r²SCAN-D4/SMD//B3LYP-D4 predicts that the Si-N bond-breaking reaction in wet etching of silicon nitride by aqueous F⁻ (cluster model Si(OH)<sub>3</sub>-NH<sub>2</sub>) (explicit solvation by 3 further H2O, 1 mol dm⁻³ etchant, by an associative mechanism) (remark: this method missed its lab check; ωB97M-V's Si-N barriers are far below those from measured etch rates) has a maximum Gibbs energy rise from the reactants or any minimum to a later transition state at 25 °C of 33.5 kJ/mol and a log10 of the per-bond transition state theory rate in s⁻¹ at 25 °C in 1 M etchant of 6.9.
rev-vdW-DF2 gives NH<sub>2</sub> adlayer on Si-terminated C54-TiSi<sub>2</sub>(111) (periodic surface cell of 1.36 square nanometres) (remark: not checked against measurements; the surface itself rearranges; lies above a mixture of thinner and denser layers in rev-vdW-DF2) an integral formation energy per adsorbate at 7.3 nm⁻², NH<sub>3</sub>(g)/H<sub>2</sub>(g) references of -0.61 eV and an integral formation energy per adsorbate at 8.8 nm⁻², NH<sub>3</sub>(g)/H<sub>2</sub>(g) references of -0.54 eV.
LAK with a full core hole on r²SCAN geometries gives an O atom (neighbours Ga at 1.85 Å (which has 4 O), Zn at 2.05 Å (4 O), Zn at 2.13 Å (5 O), In at 2.15 Å (5 O); 3.01 Å from the defect) at an O vacancy (charge 0; the missing O was bonded to 1 In, 1 Ga and 1 Zn; nearest metals Ga at 1.8 Å, In at 2.1 Å, Zn at 2.4 Å, Ga at 2.8 Å and Ga at 3.2 Å) in amorphous InGaZnO4 (1 eV broadening, energy scale calibrated to ZnO's measured peak) (remark: such values missed their lab check; a learned potential made the glass; it may ionize in a larger cell) an E<sub>peak</sub> (O K-edge XAS, peak 5 of 5) of 544.2 eV.
r²SCAN predicts that interstitial Na diffusion in cobalt disilicide (Fm-3m) (remark: not checked against measurements) has a migration energy for three-dimensional diffusion of 2.39 eV and a solution energy at the highest saddle point, relative to bulk Na of 5.42 eV.